Calculated properties

- Ta₂TiSi₂C₅ (space group P3m1), biaxially strained by -3% in the (112̄0) plane: r²SCAN+rVV10+SOC DOS near EF (about ±0.2 eV) 0.235 states/eV per atom
- intermetallic Ta₃CrRu₄ (space group Im3̄m): r²SCAN DOS near EF (about ±0.2 eV) 0.590 states/eV per atom, spin polarisation of the electronic states near the Fermi level 61.54 %, maximum spin magnetic moment on a single atom 3.370 Bohr magnetons